DFT results

With DFT-r2SCAN, we obtain for cobalt protactinium oxide (CoPaO$_{4}$) (#125) an avg. spin mag. moment per Co (own + induced) of 3.89 μ_B.